Computed values

r2SCAN+rVV10 predicts that an Ir (100) contact to 1L WSSe (S side down) has an unrelaxed W_sep of 1.699 J/m², a height of the monolayer above the substrate surface of 2.24 angstrom, a work function Φ of the contact of 5.749 eV and a vacuum level shift on adding the 2D layer of -1.663 eV.

r2SCAN+rVV10 with HSE06 band edges predicts that cubic K₂SiF₆ (111) with a rhombohedral B₁₃C₂ (0001) overlayer (remark: this method failed a lab check: a barrier's change between two metals on one substrate) has a Schottky barrier Φ_n of 5.63 eV and a Schottky barrier Φ_p of 4.57 eV.

r2SCAN+rVV10 gives Fm-3m BaO(100) on F-43m AlAs(110) a work per unit area to separate the interface into two free surfaces of 0.98 J/m², a smallest cross-interface atomic separation of 1.77 angstrom and an interfacial dipole shift of -3.07 eV.

r2SCAN+rVV10 predicts that C2/m TaSb2(001) on Pm-3m YbIn(110) has a work per unit area to separate the interface into two free surfaces of 2.36 J/m², a smallest cross-interface atomic separation of 2.80 angstrom and a contact potential difference Φ(film) − Φ(substrate) of 0.11 eV.

r2SCAN with HSE06's opening predicts that amorphous SiO2/largely crystalline HfO2 with an oxide layer of 75% Y and 25% P (remark: a learned potential made the glass) has a calculated slab bandgap of 5.026 eV.

r2SCAN with HSE06 band edges predicts that the amorphous SiO₂/PtV interface (remark: a learned potential made the glass; doubtful) has a Schottky barrier Φ_p of 4.744 eV.

r2SCAN+rVV10 predicts that the 4H SiC (11-20)/orthorhombic InPO₄ (011) interface has a work per unit area to separate the interface into two free surfaces of 1.74 J/m², a smallest cross-interface atomic separation of 1.68 angstrom and an interfacial dipole shift of -0.60 eV.

r2SCAN+rVV10 with HSE06 band edges predicts that orthorhombic Ca₂Sn (100) grown on SiO₂ (001) [I-42d] has a valence band lineup (film measured from the substrate) of 6.97 eV and a conduction band lineup (film measured from the substrate) of -0.48 eV.